DFT results

AlFeLa2O6 [No. 12], Zn_Al, substitution level 1/4 | r²SCAN+rVV10 (remark: not the ground state) | net magnetic moment of the simulation cell (spin only) 19 μ_B | maximum atom-resolved spin moment 3.975 μ_B
xifengite (Fe5Si3), Ga_Fe (15-fold site), substitution level 1/20 | HSEsol (remark: doubtful) | net magnetic moment of the simulation cell (spin only) 39.92 μ_B